Calculations on the H_{i} defect in ZnSe (net spin 1 μB at charge 0 and 0 μB at charge -1) with hybrid DFT (HSE06) (remark: one charge is never the lowest (negative U)) yield a mass-weighted displacement ΔQ between the charge states (0/-1) of 7.88 amu^½ Å and a largest displacement of an atom between the charge states (0/-1) of 0.59 Å.
Calculations on the Fe_{i} defect in α-Al2O3 in R-3c (net spin 1 μB at charge -1 and 2 μB at charge -2) with DD-r2SCAN (remark: one charge is never the lowest (negative U); the spin is unsure) yield a mass-weighted displacement ΔQ between the charge states (-1/-2) of 6.38 amu^½ Å and a largest displacement of an atom between the charge states (-1/-2) of 0.69 Å.
With DFT (r2SCAN), we obtain for the Ag_{Zn}-V_{Zn} associate in ZnO (net spin 1 μB at charge -2 and 0 μB at charge -3) (remark: the pair isn't bound at some charges; one charge would lose its carrier to a band) a mass-weighted displacement ΔQ between the charge states (-2/-3) of 5.09 amu^½ Å and a largest displacement of an atom between the charge states (-2/-3) of 0.52 Å.
Calculations on the P_{Si}-H_{i} associate in α-quartz SiO2 (net spin 1 μB at charge -1 and 0 μB at charge -2, in a metastable form at charge -1) with HISS (remark: one charge is never the lowest (negative U); the pair isn't bound at some charges) yield a mass-weighted displacement ΔQ between the charge states (-1/-2) of 3.93 amu^½ Å and a largest displacement of an atom between the charge states (-1/-2) of 0.37 Å.
Calculations on the Bi_{Ge}-C_{Ge} associate in Ge (net spin 0 μB at charge +1 and 1 μB at charge 0) with DD-r2SCAN yield a mass-weighted displacement ΔQ between the charge states (+1/0) of 3.04 amu^½ Å and a largest displacement of an atom between the charge states (+1/0) of 0.31 Å.
Calculations on the Os_{Ga} defect in GaP (net spin 2 μB at charge -1 and 3 μB at charge -2) with DD-r2SCAN (remark: the spin is unsure) yield a mass-weighted displacement ΔQ between the charge states (-1/-2) of 1.81 amu^½ Å and a largest displacement of an atom between the charge states (-1/-2) of 0.09 Å.
With DFT (r2SCAN), we obtain for the H_{i}-O_{i} associate in zinc blende SiGe (an ordered alloy, net spin 0 μB at charge +1 and 1 μB at charge 0, in a metastable form at charge 0) (remark: one charge is never the lowest (negative U); one charge would lose its carrier to a band; depends on the cell's size) a mass-weighted displacement ΔQ between the charge states (+1/0) of 0.63 amu^½ Å and a largest displacement of an atom between the charge states (+1/0) of 0.04 Å.
With DFT (r2SCAN), we obtain for the O_{C}-Sc_{Si} associate in 4H-SiC in P6_3mc (on the hexagonal site of C and the quasi-cubic site of Si, net spin 1 μB at charge 0 and 0 μB at charge -1) a mass-weighted displacement ΔQ between the charge states (0/-1) of 1.54 amu^½ Å and a largest displacement of an atom between the charge states (0/-1) of 0.24 Å.
With HISS, we obtain for the Co_{Al} defect in rhombohedral perovskite LaAlO3 (net spin 2 μB at charge 0 and 3 μB at charge -1, in a metastable form at charge 0) (remark: a lower electronic state was found) a mass-weighted displacement ΔQ between the charge states (0/-1) of 1.73 amu^½ Å and a largest displacement of an atom between the charge states (0/-1) of 0.14 Å.
Calculations on the V_{O}-V_{O} associate in m-HfO2 (on the O site with 4 Hf neighbours at a mean 2.20 Å and the O site with 3 Hf neighbours at a mean 2.08 Å, net spin 1 μB at charge +1 and 0 μB at charge 0) with DFT (r2SCAN) yield a mass-weighted displacement ΔQ between the charge states (+1/0) of 2.90 amu^½ Å and a largest displacement of an atom between the charge states (+1/0) of 0.14 Å.
With DD-r2SCAN, we obtain for the O_{N}-V_{N} associate in β-Si3N4 (on the N site with 3 Si neighbours at a mean 1.73 Å and the N site with 3 Si neighbours at a mean 1.74 Å, net spin 0 μB at charge -2 and 1 μB at charge -3) a mass-weighted displacement ΔQ between the charge states (-2/-3) of 2.01 amu^½ Å and a largest displacement of an atom between the charge states (-2/-3) of 0.20 Å.
With hybrid DFT (HSE06), we obtain for the Tc_{Al} defect in AlN (net spin 0 μB at charge 0 and 1 μB at charge -1, in a metastable form at charge -1) a mass-weighted displacement ΔQ between the charge states (0/-1) of 1.25 amu^½ Å and a largest displacement of an atom between the charge states (0/-1) of 0.15 Å.
With hybrid DFT (HSE06), we obtain for an O vacancy near the interface of HfO2/SiO2 on Si(001) (model 2) (2.0 Å into the amorphous HfO2 from interface 3, the second interface of SiO2 with HfO2, at a site bonded to 3 Hf) (remark: one site in one model; one charge is only metastable; the glass itself may hold the carrier; the defect moves or rebonds away from this site; a lower structure may be missing; this method missed its lab check; includes rebonding) a mass-weighted displacement ΔQ between the charge states (+2/0) of 24.7 amu^½ Å.
Calculations on a C vacancy near the interface of SiO2 on the polar faces of 4H-SiC (model 3) (0.7 Å into the 4H-SiC from interface 2, the C face, (000-1), of 4H-SiC against SiO2, at a site bonded to 4 Si) with hybrid DFT (HSE06) (remark: one site in one model; one charge is only metastable; the defect moves or rebonds away from this site; includes a wider rearrangement of the stack; this method missed its lab check; includes rebonding) yield a mass-weighted displacement ΔQ between the charge states (0/-2) of 18.8 amu^½ Å.
With DD-r2SCAN, we obtain for Os on Mg's site in MgO in Fm-3m (net spin 0 μB at charge 0 and 1 μB at charge -1) a mass-weighted displacement ΔQ between the charge states (0/-1) of 2.10 amu^½ Å and a largest displacement of an atom between the charge states (0/-1) of 0.26 Å.
With hybrid DFT (HSE06), we obtain for N on O's site near the interface of amorphous Al2O3 on amorphous InGa3Zn2O8 (1.2 Å into the amorphous Al2O3 from interface 1, at a site bonded to 2 Al + 1 Ga) (remark: one site in one model; a metastable level; includes a wider rearrangement of the stack; not converged with the cell's size; this method missed its lab check; includes rebonding) a mass-weighted displacement ΔQ between the charge states (+3/+2) of 11.0 amu^½ Å.
With hybrid DFT (HSE06), we obtain for As on Si's site next to Sb on Si's site in diamond cubic Si in Fd-3m (net spin 1 μB at charge +1 and 0 μB at charge 0) (remark: it has rearranged away from the named sites; the pair isn't bound at some charges) a mass-weighted displacement ΔQ between the charge states (+1/0) of 9.32 amu^½ Å and a largest displacement of an atom between the charge states (+1/0) of 0.94 Å.
With DFT (r2SCAN), we obtain for the Ta_{Hf} defect in HfZrO4 in Pc (net spin 0 μB at charge -3 and 1 μB at charge -4) (remark: one charge would lose its carrier to a band) a mass-weighted displacement ΔQ between the charge states (-3/-4) of 7.04 amu^½ Å and a largest displacement of an atom between the charge states (-3/-4) of 0.38 Å.
With hybrid DFT (HSE06), we obtain for the Hg_{Ti} defect in tetragonal SrTiO3 in I4/mcm (net spin 1 μB at charge -1 and 0 μB at charge -2) (remark: one charge is never the lowest (negative U); depends on the cell's size; may include a distortion of the host itself) a mass-weighted displacement ΔQ between the charge states (-1/-2) of 3.46 amu^½ Å and a largest displacement of an atom between the charge states (-1/-2) of 0.34 Å.
With DD-r2SCAN, we obtain for the C_{i} defect in monoclinic ZrO2 in P2_1/c (net spin 1 μB at charge -1 and 0 μB at charge -2, in a metastable form at charge -1) (remark: one charge is never the lowest (negative U)) a mass-weighted displacement ΔQ between the charge states (-1/-2) of 2.27 amu^½ Å and a largest displacement of an atom between the charge states (-1/-2) of 0.27 Å.
With hybrid DFT (HSE06), we obtain for N vacancy close to the GaN(1-100)/SiO2 interface (1.8 Å into the GaN from interface 2, at a site bonded to 4 Ga) (remark: one site in one model; a metastable level; the defect moves or rebonds away from this site; its rebonding leaves an atom further out short of a bond; not converged with the cell's size; a charge may be bound only by the small cell; this method missed its lab check; includes rebonding) a mass-weighted displacement ΔQ between the charge states (+3/+2) of 6.3 amu^½ Å.
Calculations on C on O's site next to a vacancy of O in β-Ga2O3 in C2/m (on the O site with 4 Ga neighbours at a mean 2.01 Å and the O site with 3 Ga neighbours at a mean 1.87 Å, net spin 1 μB at charge +3 and 0 μB at charge +2) with DFT (r2SCAN) (remark: one charge is never the lowest (negative U); the pair isn't bound at some charges) yield a mass-weighted displacement ΔQ between the charge states (+3/+2) of 2.43 amu^½ Å and a largest displacement of an atom between the charge states (+3/+2) of 0.15 Å.
Calculations on the Zn_{Hf} defect in zircon-type HfSiO4 (net spin 2 μB at charge +2 and 1 μB at charge +1) with DD-r2SCAN (remark: the same atoms are lower as another defect) yield a mass-weighted displacement ΔQ between the charge states (+2/+1) of 3.25 amu^½ Å and a largest displacement of an atom between the charge states (+2/+1) of 0.26 Å.
With hybrid DFT (HSE06), we obtain for the arsenic vacancy near the interface between Al2O3 and Ga-terminated GaAs(001) (1.7 Å into the GaAs from interface 1, the upper cation-terminated (001) face of GaAs against Al2O3, at a site bonded to 4 Ga) (remark: one site in one model; the defect moves or rebonds away from this site; includes a wider rearrangement of the stack; a lower state of another sort isn't counted; not converged with the cell's size; this method missed its lab check; includes rebonding) a mass-weighted displacement ΔQ between the charge states (+1/-1) of 42.8 amu^½ Å.